Calculated properties

compound & symmetry & theory & remark & Pugh's ductility index (B/G) & longitudinal wave speed c$_L$ [km/s] & shear wave velocity [km/s] & mean sound velocity v$_m$ [km/s] & Debye temperature θ$_D$ [K] & theoretical minimum κ$_L$ [W m⁻¹ K⁻¹] \\
\hline
FeCu$_5$Al$_2$ & No. 123 & r2SCAN & metallic, and in good metals electrons carry most of the heat & 2.85 & 5.44 & 2.66 & 2.99 & 387 & 1.1 \\